Calculated properties

gaseous AsHF2, name: difluoroarsine
functional: G0W0@ωB97X-D3(BJ)//ωB97X-D3(BJ)
binding energy of occupied level 1 (counted from the highest, with levels of like energy grouped): 11.4 eV
binding energy of occupied level 2 (counted from the highest, with levels of like energy grouped): 14.6 eV
binding energy of occupied level 3 (counted from the highest, with levels of like energy grouped): 14.9 eV
binding energy of occupied level 4 (counted from the highest, with levels of like energy grouped): 15.4 eV
binding energy of occupied level 5 (counted from the highest, with levels of like energy grouped): 16.2 eV
binding energy of occupied level 6 (counted from the highest, with levels of like energy grouped): 16.8 eV

zinc-blende BP, lanthanum replacing boron (LaB), q = +1, S = 1/2, La relaxed off-site, no electron-phonon scattering, defect density 1e20 cm⁻³
functional: r2SCAN + T-matrix and Boltzmann transport
remark: this method missed its lab check on dopants that give free carriers; leaves out scattering by the defect's spin or reorientation; rough, as its electronic state depends on the k-points; rough, as an atom is too loosely held to be harmonic
lattice thermal conductivity at 300 K (free paths limited by boundaries to 20 nm): 23.4 W/(m K)
lattice thermal conductivity at 300 K (free paths limited by boundaries to 100 nm): 45.5 W/(m K)
lattice thermal conductivity at 300 K (free paths limited by boundaries to 1000 nm): 65.3 W/(m K)

alpha-Ti [P63/mmc], interstitial He, in the lowest form on its migration path
functional: RPBE
remark: a rival form or path lies close; the same calculation in PBEsol missed its lab check
lowest principal value of the elastic dipole (positive if it expands the crystal): 4.7 eV
middle principal value of the elastic dipole (positive if it expands the crystal): 4.7 eV
highest principal value of the elastic dipole (positive if it expands the crystal): 5.9 eV

GaSb (F-43m) with Sn replacing 3.12% of the Sb atoms (5.5×10²⁰ cm⁻³), neutral dopant repeated periodically, cell clamped at the dopant-free r2SCAN+rVV10 lattice, SO coupling ignored
functional: DFT-r2SCAN
remark: not checked against measurements
band velocity relative to the undoped band's (corrected for the array's band folding, at the Fermi surface): 1.01
spectral weight kept by the unfolded band (at the Fermi surface): 93 %
share of the band on Sn (at the Fermi surface): 4.6 %
share of the band on the replaced atom before doping (at the Fermi surface): 2.4 %